r2SCAN+rVV10 gives a freestanding (011)-oriented HfO2 thin film 8 cation layers thick, cut from the ferroelectric orthorhombic Pca2_1 phase (polar axis: c, positive face: 1 × (O → N) per cell, negative face: 1 × (O → F) per cell, cell area: 37 Å²) (remark: not checked against measurements) a film-center polar displacement along the bulk polar direction divided by the bulk polar displacement of 102 %, a modulus of the in-plane polar displacement uIP (cations relative to anions, slab centre) of 0.207 Å and a polar shift of the cation sublattice against the anion sublattice at the slab center, toward the positive face of 0.209 Å.

r2SCAN+rVV10 predicts that a freestanding (011)-oriented ZrO2 thin film 8 cation layers thick, cut from the ferroelectric orthorhombic Pca2_1 phase (c as the polar axis, uptake of 1 HCl per surface in a 38 Å² cell) (remark: not checked against measurements; it may have no barrier to the lower form; only metastable) has a film-center polar displacement along the bulk polar direction divided by the bulk polar displacement of 62 %, a modulus of the in-plane polar displacement uIP (cations relative to anions, slab centre) of 0.189 Å and a polar shift of the cation sublattice against the anion sublattice at the slab center, toward the positive face of 0.067 Å.